Simulation summary

harmonic transition-state theory on r2SCAN+rVV10//rev-vdW-DF2 run on C–O bond scission in CO* to give C* and O* on Rh(211) at a precoverage of 5.6 C/nm², lateral cell area: 1.07 nm² (remark: the same calculation in rev-vdW-DF2 missed its lab check on clean surfaces' barriers; the layer has a lower arrangement that the search missed; the layer rearranges into a lower form than its reference; the slab's lower magnetic state isn't used) finished: log10 of the reactive sticking coefficient at 300 °C, neglecting site blocking by the layer = -7.5